First-principles data

## gaseous GaCl2(hfac), name: dichloro(hexafluoroacetylacetonato)gallium
ωB97X-D3(BJ) results
Hirshfeld partial charge on gallium: 0.52 e
Hirshfeld partial charge on each chlorine atom: -0.21 e
Hirshfeld charge of the hexafluoroacetylacetonato ligand: -0.10 e